Computed values

Al substituting for Ge (next to 4 Ge) in SiGe7 (space group P-43m) (1 in 56) was studied in DFT-r2SCAN (remark: doubtful: it includes the strain energy of another functional's geometry), where its substitution energy equals 0.08 eV. ordered Al$_{0.5}$In$_{0.5}$ (space group No. 123) was studied in DFT-PBE, where its formation energy equals 0.17 eV per atom. Ta4CN (space group P21/m) was studied in DFT (LDA), where its density of states within about 0.4 eV of the Fermi level equals 0.366 states/eV per atom. Within HSE06@PBE, the (100) surface of MgZn3S4 (space group Pmn21) (9.6 Å film) is found to have an electron affinity of 3.01 eV.